Computed values

| formula | case | method | remark | E_surf (mean of both faces, relative to the crystal and free O2 at 0 K) [J/m²] | relative energy (references: bulk monoclinic P21/c and free O2, 0 K) [meV per cation] | vacuum-level difference ΔE_vac between the two sides (absolute value) [eV] |
|---|---|---|---|---|---|---|
| freestanding (001)-oriented tetragonal Hf0.5Zr0.5O2 (P42/nmc) thin film with a thickness of 6 cation layers | orientation referred to a 3.6 Å × 3.6 Å × 5.2 Å cell, cation planes alternately Hf and Zr, peroxide formed by adding 2 O per 26 Å² to each face | HSE06 on r²SCAN+rVV10 geometries | not checked against measurements; it may have no barrier to the lower form; only metastable | 1.94 | 641.8 | 0.00 |